r2SCAN+rVV10 predicts that Li2ZnGeSe2S2 (space group Pmn21) (anion: S) has a hydrolysis reaction energy ΔE for H<sub>2</sub>S generation of 0.02 eV per H₂O.